Relaxed structures from a DFT study of these cases:
- the reaction La(tfac)* + F* + Htfac(g) → La(tfac)2* + HF(g) (tfac = trifluoroacetylacetonate) at a top La atom (originally bonded to 9 F) on LaF3(0001)
- the reaction La(tfac)2* + F* → La vacancy + LaF(tfac)2(g) (tfac = trifluoroacetylacetonate) at a top La atom (originally bonded to 9 F) on LaF3(0001)
- the reaction La* + 3 F* → La vacancy + LaF3(g) at a top La atom (originally bonded to 9 F) on LaF3(0001)
- the reaction La* + 3 F* + 2 Htfac(g) → La vacancy + LaF(tfac)2(g) + 2 HF(g) (tfac = trifluoroacetylacetonate) at a top La atom (originally bonded to 9 F) on LaF3(0001)
- the etch reaction LaF3(s) + 2 Htfac(g) → LaF(tfac)2(g) + 2 HF(g) (tfac = trifluoroacetylacetonate) of bulk LaF3 (P-3c1)
- a top La atom (originally bonded to 9 F) carrying 1 tfac (the surface has 1 F fewer; tfac = trifluoroacetylacetonate) on LaF3(0001)
- a top La atom (originally bonded to 9 F) carrying 2 tfac (the surface has 2 F fewer; tfac = trifluoroacetylacetonate) on LaF3(0001)

They can include metastable forms and reference structures, such as a clean host or a free molecule. Learned potentials proposed many of the starting structures, and made any amorphous part.

A slab (C10F85H8La27O4), relaxed in r2SCAN+rVV10 with the first 24 atoms held:
134
Lattice="12.3864 0 0 6.1932 10.727 0 0 0 30" pbc="T T F"
F 9.851 0.834 6.003
F 6.738 0.966 6.004
F 1.99 1.778 6.003
F 3.66 4.408 6.004
F 12.938 4.535 6
F 8.18 5.353 6.004
F 9.845 7.982 6
F 6.738 8.114 6.003
F 14.376 8.937 6
F 10.323 3.577 6.57
F 16.513 7.152 6.57
F 10.322 10.725 6.57
F 0 0 7.025
F 6.193 3.575 7.03
F 12.386 7.151 7.018
La 8.314 2.275 7.205
La 4.007 2.389 7.205
La 12.455 2.486 7.204
La 14.505 5.848 7.205
La 10.198 5.968 7.205
La 6.259 6.062 7.205
La 8.312 9.424 7.204
La 16.392 9.543 7.204
La 12.455 9.638 7.205
F 8.255 0.003 8.011
F 2.073 3.575 8.008
F 8.252 7.147 8.014
F 2.266 0.907 8.431
F 5.833 1.156 8.432
F 10.471 1.524 8.421
F 8.485 4.469 8.418
F 12.035 4.739 8.4
F 4.271 5.097 8.406
F 14.641 8.057 8.397
F 5.838 8.305 8.405
F 10.479 8.653 8.389
F 8.099 2.153 9.62
F 12.68 2.42 9.602
F 4.006 2.645 9.631
F 14.316 5.716 9.597
F 6.462 5.913 9.596
F 10.193 6.185 9.607
F 8.134 9.27 9.601
F 12.657 9.541 9.632
F 16.353 9.779 9.587
F 4.113 0.01 10.334
F 10.336 3.556 10.427
F 16.516 7.166 10.356
La 10.291 1.197 10.841
La 12.389 4.735 10.826
La 4.098 4.81 10.82
La 8.307 4.77 10.846
F 12.395 7.167 10.843
La 6.198 8.297 10.805
La 10.289 8.377 10.813
La 14.493 8.371 10.816
F 6.21 10.718 10.772
La 6.166 1.133 10.889
La 2.107 1.235 10.869
F 6.179 3.567 10.974
F 8.241 7.139 11.221
F 8.247 0.01 11.286
F 2.094 3.583 11.286
F 5.895 6.018 12.036
F 14.609 6.198 12.044
F 16.671 9.339 12.022
F 4.22 2 12.124
F 12.185 2.315 12.055
F 8.419 2.588 12.084
F 10.471 5.702 12.076
F 11.973 9.616 12.131
F 8.452 9.843 12.078
F 9.906 8.007 13.146
F 12.827 4.626 13.188
F 6.517 8.358 13.242
F 14.314 8.776 13.176
F 10.209 0.952 13.287
F 3.978 4.451 13.277
F 8.083 5.073 13.259
F 6.49 1.196 13.415
F 1.978 1.42 13.454
F 16.465 7.161 13.59
F 10.341 3.628 13.658
F 10.401 10.711 14.132
F 12.398 7.123 14.296
La 12.297 2.511 14.445
La 14.529 5.93 14.439
La 6.049 6.06 14.425
La 16.487 9.422 14.42
La 8.41 2.433 14.472
La 10.227 5.95 14.499
La 8.368 9.46 14.458
La 4.139 2.324 14.58
La 12.455 9.534 14.615
F 6.211 3.622 14.689
F 6.217 10.725 14.698
F 8.393 0.027 15.075
F 2.058 3.544 15.092
F 8.11 7.114 15.089
F 14.813 8.016 15.539
F 10.326 8.456 15.528
F 11.944 4.679 15.592
F 10.407 1.907 15.724
F 8.783 4.437 15.698
F 4.131 5.479 15.676
F 5.552 8.072 15.657
O 2.551 0.738 16.096
O 6.124 1 16.107
O 4.089 2.938 16.919
O 12.572 8.969 16.96
H 6.467 3.338 17.079
F 7.604 9.372 17.121
C 2.121 0.903 17.286
C 6.564 1.195 17.292
F 12.267 0.136 17.532
H 8.064 2.694 17.524
C 6.981 2.589 17.674
C 7.353 10.537 17.78
C 3.319 2.965 17.903
C 12.833 9.555 18.031
C 2.359 1.945 18.153
C 6.766 0.197 18.257
H 3.514 5.031 18.304
H 6.811 2.778 18.733
C 3.464 4.1 18.871
F 13.94 7.651 18.907
H 1.833 1.95 19.097
F 7.463 10.282 19.081
H 7.083 0.515 19.239
C 13.035 8.593 19.215
H 4.417 4 19.397
F 11.879 7.967 19.496
H 2.658 4.141 19.601
F 13.45 9.2 20.339

A slab (C10F85H8La27O4), relaxed in r2SCAN+rVV10 with the first 24 atoms held:
134
Lattice="12.3864 0 0 6.1932 10.727 0 0 0 30" pbc="T T F"
F 9.851 0.834 6.003
F 6.738 0.966 6.004
F 1.99 1.778 6.003
F 3.66 4.408 6.004
F 12.938 4.535 6
F 8.18 5.353 6.004
F 9.845 7.982 6
F 6.738 8.114 6.003
F 14.376 8.937 6
F 10.323 3.577 6.57
F 16.513 7.152 6.57
F 10.322 10.725 6.57
F 0 0 7.025
F 6.193 3.575 7.03
F 12.386 7.151 7.018
La 8.314 2.275 7.205
La 4.007 2.389 7.205
La 12.455 2.486 7.204
La 14.505 5.848 7.205
La 10.198 5.968 7.205
La 6.259 6.062 7.205
La 8.312 9.424 7.204
La 16.392 9.543 7.204
La 12.455 9.638 7.205
F 8.256 0.002 8.012
F 2.072 3.575 8.008
F 8.253 7.148 8.015
F 2.267 0.907 8.43
F 5.835 1.157 8.431
F 10.471 1.524 8.421
F 8.483 4.47 8.417
F 12.034 4.737 8.403
F 4.271 5.097 8.405
F 14.643 8.057 8.399
F 5.837 8.305 8.404
F 10.478 8.654 8.39
F 8.102 2.15 9.62
F 12.679 2.413 9.604
F 4.002 2.645 9.63
F 14.315 5.714 9.599
F 6.462 5.916 9.595
F 10.193 6.187 9.607
F 8.129 9.275 9.603
F 12.659 9.539 9.632
F 16.36 9.78 9.589
F 4.117 0.011 10.331
F 10.334 3.557 10.425
F 16.514 7.164 10.354
La 10.292 1.2 10.841
La 12.389 4.732 10.83
La 4.096 4.808 10.818
La 8.307 4.773 10.845
La 6.194 8.296 10.804
La 10.29 8.378 10.814
La 14.493 8.37 10.819
F 6.212 10.717 10.799
La 6.17 1.133 10.889
La 2.11 1.233 10.867
F 12.395 7.166 10.85
F 6.179 3.567 10.966
F 8.242 7.143 11.224
F 8.25 0.008 11.289
F 2.091 3.581 11.289
F 5.895 6.016 12.034
F 14.61 6.198 12.045
F 16.664 9.328 12.024
F 4.223 2.002 12.123
F 12.18 2.329 12.058
F 8.416 2.59 12.084
F 10.47 5.7 12.076
F 11.977 9.615 12.131
F 8.471 9.846 12.079
F 12.817 4.64 13.2
F 9.924 8.008 13.154
F 6.524 8.36 13.238
F 14.31 8.76 13.185
F 10.209 0.948 13.283
F 3.964 4.449 13.268
F 8.086 5.08 13.254
F 6.498 1.187 13.407
F 1.977 1.426 13.454
F 16.474 7.159 13.591
F 10.334 3.623 13.66
F 4.21 -0.001 14.129
F 12.398 7.122 14.338
La 12.293 2.509 14.449
La 14.539 5.937 14.441
La 6.062 6.064 14.423
La 16.49 9.421 14.421
La 8.403 2.425 14.473
La 10.228 5.941 14.497
La 8.374 9.467 14.457
La 4.127 2.337 14.576
La 12.452 9.541 14.615
F 6.206 3.622 14.666
F 6.217 10.725 14.697
F 8.394 0.02 15.075
F 2.051 3.551 15.101
F 8.123 7.117 15.088
F 10.326 8.489 15.537
F 11.917 4.657 15.609
F 14.83 8.012 15.551
F 10.402 1.897 15.724
F 8.765 4.437 15.692
F 4.149 5.462 15.663
F 5.562 8.072 15.656
O 2.547 0.742 16.099
O 6.142 1.031 16.092
O 4.098 2.941 16.931
H 6.515 3.372 17.048
O 12.565 9.007 16.972
F 7.652 9.328 17.113
C 2.181 0.851 17.318
C 6.517 1.232 17.299
F 12.326 0.096 17.545
H 8.064 2.67 17.564
C 6.973 2.614 17.676
C 7.408 10.484 17.793
C 3.42 2.879 17.975
C 12.696 9.602 18.061
C 2.487 1.833 18.229
C 6.608 0.245 18.291
H 6.768 2.831 18.724
H 4.309 4.688 18.671
C 3.616 3.93 19.027
F 13.661 7.684 19.071
F 7.509 10.201 19.09
H 2.026 1.782 19.205
H 6.843 0.568 19.293
H 2.659 4.395 19.273
C 12.752 8.65 19.27
F 11.557 8.056 19.434
H 3.993 3.478 19.948
F 13.06 9.263 20.425

A slab (C10F85H8La27O4), relaxed in r2SCAN+rVV10 with the first 24 atoms held:
134
Lattice="12.3864 0 0 6.1932 10.727 0 0 0 30" pbc="T T F"
F 9.851 0.834 6.003
F 6.738 0.966 6.004
F 1.99 1.778 6.003
F 3.66 4.408 6.004
F 12.938 4.535 6
F 8.18 5.353 6.004
F 9.845 7.982 6
F 6.738 8.114 6.003
F 14.376 8.937 6
F 10.323 3.577 6.57
F 16.513 7.152 6.57
F 10.322 10.725 6.57
F 0 0 7.025
F 6.193 3.575 7.03
F 12.386 7.151 7.018
La 8.314 2.275 7.205
La 4.007 2.389 7.205
La 12.455 2.486 7.204
La 14.505 5.848 7.205
La 10.198 5.968 7.205
La 6.259 6.062 7.205
La 8.312 9.424 7.204
La 16.392 9.543 7.204
La 12.455 9.638 7.205
F 8.256 0.001 8.011
F 2.071 3.575 8.007
F 8.253 7.148 8.014
F 2.266 0.906 8.43
F 5.834 1.157 8.432
F 10.472 1.523 8.42
F 8.482 4.469 8.418
F 12.033 4.736 8.404
F 4.272 5.097 8.406
F 14.644 8.056 8.4
F 5.837 8.306 8.404
F 10.478 8.656 8.391
F 8.105 2.144 9.62
F 12.68 2.412 9.604
F 3.996 2.645 9.629
F 14.312 5.714 9.598
F 6.466 5.922 9.595
F 10.192 6.189 9.608
F 8.128 9.275 9.606
F 12.66 9.538 9.633
F 16.359 9.781 9.59
F 4.117 0.012 10.332
F 10.332 3.557 10.423
F 16.515 7.162 10.354
La 10.29 1.2 10.84
La 12.387 4.731 10.831
La 4.095 4.806 10.819
La 8.306 4.775 10.845
La 6.194 8.295 10.804
La 10.289 8.38 10.816
La 14.494 8.368 10.82
F 6.211 10.717 10.805
La 6.171 1.133 10.889
La 2.11 1.233 10.869
F 12.394 7.166 10.86
F 6.179 3.567 10.953
F 8.244 7.145 11.231
F 8.249 0.004 11.297
F 2.089 3.582 11.294
F 5.9 6.011 12.033
F 14.614 6.193 12.042
F 16.66 9.325 12.025
F 4.223 2.01 12.119
F 12.176 2.335 12.056
F 8.409 2.588 12.081
F 10.465 5.698 12.076
F 11.98 9.619 12.129
F 8.475 9.843 12.083
F 12.805 4.654 13.206
F 9.945 8.011 13.163
F 6.527 8.356 13.235
F 14.301 8.734 13.193
F 10.206 0.948 13.279
F 3.972 4.454 13.271
F 8.086 5.076 13.255
F 6.488 1.192 13.409
F 1.975 1.433 13.446
F 16.482 7.16 13.587
F 10.33 3.618 13.655
F 4.201 0.002 14.122
La 12.292 2.509 14.448
La 14.546 5.947 14.438
La 6.065 6.062 14.422
F 12.397 7.115 14.375
La 16.491 9.422 14.423
La 8.401 2.42 14.471
La 10.231 5.93 14.496
La 8.371 9.463 14.461
La 4.128 2.338 14.574
La 12.436 9.538 14.612
F 6.207 3.621 14.672
F 6.218 10.726 14.69
F 8.383 0.014 15.063
F 14.437 3.559 15.091
F 8.129 7.112 15.085
F 11.9 4.633 15.618
F 14.861 8.006 15.562
F 10.317 8.51 15.55
F 10.398 1.884 15.718
F 8.766 4.429 15.692
F 4.151 5.47 15.668
F 5.574 8.077 15.651
O 2.536 0.751 16.092
O 6.126 1.011 16.098
O 4.087 2.943 16.922
H 6.487 3.351 17.049
O 12.591 8.981 16.959
F 7.614 9.367 17.124
C 2.128 0.897 17.294
C 6.541 1.21 17.292
F 12.273 0.133 17.517
H 8.056 2.685 17.557
C 6.967 2.602 17.671
C 7.356 10.532 17.78
C 3.345 2.944 17.926
C 12.8 9.573 18.038
C 2.391 1.918 18.176
C 6.708 0.216 18.268
H 3.943 4.915 18.448
H 6.761 2.81 18.721
C 3.514 4.041 18.934
F 13.911 7.695 18.965
H 1.885 1.907 19.132
F 7.45 10.277 19.082
C 12.971 8.614 19.231
H 6.995 0.538 19.257
H 2.571 4.295 19.417
F 11.819 7.962 19.46
H 4.202 3.705 19.716
F 13.32 9.231 20.373

A slab (C10F85H8La27O4), relaxed in r2SCAN+rVV10 with the first 24 atoms held:
134
Lattice="12.3864 0 0 6.1932 10.727 0 0 0 30" pbc="T T F"
F 9.851 0.834 6.003
F 6.738 0.966 6.004
F 1.99 1.778 6.003
F 3.66 4.408 6.004
F 12.938 4.535 6
F 8.18 5.353 6.004
F 9.845 7.982 6
F 6.738 8.114 6.003
F 14.376 8.937 6
F 10.323 3.577 6.57
F 16.513 7.152 6.57
F 10.322 10.725 6.57
F 0 0 7.025
F 6.193 3.575 7.03
F 12.386 7.151 7.018
La 8.314 2.275 7.205
La 4.007 2.389 7.205
La 12.455 2.486 7.204
La 14.505 5.848 7.205
La 10.198 5.968 7.205
La 6.259 6.062 7.205
La 8.312 9.424 7.204
La 16.392 9.543 7.204
La 12.455 9.638 7.205
F 8.255 0.01 7.988
F 2.072 3.57 8.005
F 8.249 7.144 8.001
F 2.258 0.894 8.44
F 5.833 1.177 8.442
F 10.47 1.531 8.433
F 8.466 4.454 8.412
F 12.036 4.757 8.391
F 4.291 5.084 8.39
F 14.627 8.053 8.385
F 5.829 8.317 8.435
F 10.501 8.64 8.404
F 8.136 2.138 9.639
F 12.649 2.46 9.607
F 3.988 2.604 9.645
F 14.374 5.705 9.574
F 6.459 5.951 9.618
F 10.13 6.141 9.603
F 8.184 9.227 9.6
F 12.685 9.63 9.616
F 16.267 9.773 9.595
F 16.516 7.19 10.418
F 10.302 10.701 10.438
F 6.188 10.699 10.516
F 10.352 3.558 10.563
F 12.398 7.184 10.55
F 6.161 3.562 10.837
La 4.093 4.817 10.792
La 8.282 4.752 10.839
La 12.418 4.774 10.789
La 10.286 8.331 10.83
La 14.472 8.392 10.79
La 6.181 1.135 10.895
La 2.07 1.209 10.862
La 10.296 1.175 10.858
La 6.23 8.307 10.851
F 2.073 3.554 11.179
F 8.253 0.022 11.325
F 8.249 7.139 11.255
F 14.492 6.226 12.014
F 16.76 9.398 12.046
F 12.24 2.092 12.089
F 8.334 2.59 12.122
F 10.59 5.859 12.057
F 5.862 5.996 12.094
F 12.076 9.514 12.093
F 8.24 9.82 12.075
F 4.252 1.945 12.18
F 3.658 4.347 13.108
F 12.867 4.442 13.113
F 8.199 5.287 13.148
F 9.954 8.198 13.22
F 14.456 8.807 13.152
F 10.19 0.948 13.366
F 6.426 8.366 13.39
F 6.506 1.035 13.522
F 2.01 1.333 13.546
F 10.317 3.644 13.677
F 16.43 7.036 13.726
F 6.2 3.655 13.915
F 12.45 7.037 13.859
F 10.448 10.709 14.316
La 14.464 5.793 14.4
La 16.484 9.343 14.442
La 4.19 2.441 14.528
La 8.352 2.392 14.52
La 12.25 2.474 14.456
La 6.189 6.022 14.488
La 10.24 6.002 14.451
La 12.502 9.372 14.52
La 8.355 9.596 14.547
F 18.55 10.725 14.852
F 8.195 7.208 15.026
F 2.022 3.465 15.106
F 14.593 10.686 15.157
F 8.48 4.541 15.542
F 12.067 4.808 15.503
F 4.264 4.933 15.457
F 14.479 7.919 15.532
F 10.754 8.084 15.625
F 10.381 2.038 15.797
F 5.346 7.91 15.802
O 2.706 0.969 16.242
O 6.289 2.394 16.212
O 12.103 10.426 16.645
O 7.919 9.144 16.878
F 3.555 3.21 17.339
F 6.247 4.777 17.402
C 2.36 1.146 17.453
C 6.232 2.385 17.487
C 5.724 0.005 17.84
F 13.836 3.296 17.857
C 2.571 2.567 18.005
C 7.651 9.645 17.991
C 6.607 3.721 18.157
C 1.76 0.263 18.327
C 5.909 1.334 18.317
F 7.938 3.785 18.33
H 10.807 8.989 18.303
H 6.052 8.39 18.562
C 11.527 9.645 18.797
C 6.984 8.757 18.999
H 12.412 9.041 19.017
H 7.612 7.88 19.168
H 1.524 0.616 19.32
F 2.893 2.591 19.303
H 5.816 1.523 19.376
F 6.035 3.883 19.359
H 11.123 10.031 19.73
H 6.783 9.255 19.945

A molecule (C10F7H8LaO4), relaxed in r2SCAN+rVV10:
30
C10F7H8LaO4
La -1.457 -0.161 -0.835
F -3.271 -0.365 -1.876
O -1.116 2.007 0.154
C -1.09 2.46 1.333
C -0.755 3.958 1.396
F 0.445 4.186 0.839
F -0.721 4.445 2.646
F -1.664 4.665 0.709
C -1.323 1.78 2.518
C -1.659 0.409 2.567
C -1.923 -0.238 3.892
O -1.759 -0.325 1.542
H -1.261 2.329 3.444
H -1.808 0.448 4.727
H -1.245 -1.085 4.014
H -2.936 -0.646 3.89
O -0.08 -2.134 -0.833
C 1.014 -2.465 -1.372
C 1.485 -3.871 -0.967
F 1.654 -3.934 0.363
F 2.643 -4.23 -1.541
F 0.562 -4.783 -1.305
C 1.794 -1.728 -2.249
C 1.441 -0.436 -2.697
C 2.33 0.276 -3.669
O 0.396 0.172 -2.326
H 2.707 -2.169 -2.617
H 3.22 -0.294 -3.924
H 2.617 1.24 -3.246
H 1.76 0.489 -4.576
